Computed values

orthorhombic GaTeI [Pbca, orthorhombic] was studied in DFT-r2SCAN, where its formation energy equals -0.51 eV/atom. orthorhombic Cr$_{2}$B$_{3}$ [Cmcm, orthorhombic] was studied in DFT-r2SCAN, where its magnetic moment equals 0.00 μB/atom. Within DFT-r2SCAN, monoclinic Co$_{8}$Se$_{3}$S$_{13}$ [Pm, monoclinic] is found to have a density of 5.20 g/cm³, an energy above competing phases of 21 meV/atom, a cohesive energy of 3.91 eV/atom and a states at Fermi level of 0.32 per eV per atom. Within r2SCAN+rVV10, orthorhombic Ac$_{2}$Ba$_{2}$GeSe$_{2}$S [Pmma, orthorhombic] is found to have a density of 6.12 g/cm³, an energy above competing phases of 46 meV/atom, a cohesive energy of 5.07 eV/atom and a states at Fermi level of 0.11 per eV per atom. Within r2SCAN+rVV10, SrZnO2 [Pnma] is found to have a shear modulus of 55 GPa and a Young's modulus of 141 GPa. tetragonal CaLaZnPO$_{4}$F$_{4}$ [I$\bar{4}$, tetragonal] was studied in DFT-HSE06, where its calculated least direct gap equals 6.44 eV. monoclinic lithium metavanadate (LiVO$_{3}$) [C2/c, monoclinic] was studied in DFT-r2SCAN, where its formation energy equals -2.53 eV/atom. Within DFT-r2SCAN, orthorhombic W$_{2}$TlO$_{6}$ [Cmmm, orthorhombic] is found to have a density of 8.43 g/cm³, an energy above competing phases of 57 meV/atom, a cohesive energy of 5.96 eV/atom and a states at Fermi level of 0.14 per eV per atom.